Simulation summary

phonons alone in PBEsol, at 300 K predicts that CaZrAs₂ (calcium zirconium arsenide) in R3̄m, No. 166 has an electron mean free path λ (300 K) of 14.1 nm.